First-principles data

* (20-1) Ga2InSr2 surface [C2/m], top layer Sr, then SrGa: r2SCAN meta-GGA vacuum work function 2.53 eV
* majindeite (Mo3Mg2O8), Mg_i, under the most favorable growth conditions for the defect: r2SCAN with HSE06 band edges (remark: further charges may be stable) formation energy in the +2 charge state with the Fermi level at the valence band maximum -2.30 eV
* AlScCO [P63mc], Zr_Sc, under the most favorable growth conditions for the defect: r2SCAN with HSE06 band edges formation energy in the +1 charge state with the Fermi level at the valence band maximum -0.67 eV, formation energy in the 0 charge state with the Fermi level at the valence band maximum 1.14 eV
* orthorhombic Si2N2O, Ag interstitial migration, singly positive: HSE06 hybrid DFT (remark: this method missed its lab check) [0 0 1] migration barrier 0.64 eV
* NaDySe2 [R-3m], Na on Dy's site, in the growth that favours it most: r2SCAN+rVV10 with HSE06 band edges (remark: further charges may be stable) formation energy ΔE_f with the Fermi level at the center of the bandgap -0.15 eV
* Ga2CuAgSe4 [I-4], Ag_Cu, under the most favorable growth conditions for the defect: r2SCAN with HSE06 band edges formation energy in the 0 charge state with the Fermi level at the valence band maximum 0.02 eV
* bulk 2H-MoS2, Ni interstitial migration, net charge 0: RPA+ on r2SCAN's orbitals (remark: this method missed its lab check) E_mig (within the (0 0 1) plane) 1.04 eV
* potassium metatitanate [Cmcm, #63], thulium replacing potassium, defect formation energy minimized over growth conditions: r2SCAN with HSE06 band edges (remark: further charges may be stable) formation energy in the +2 charge state with the Fermi level at the valence band maximum -6.30 eV, formation energy in the +1 charge state with the Fermi level at the valence band maximum -1.95 eV, formation energy in the 0 charge state with the Fermi level at the valence band maximum 2.83 eV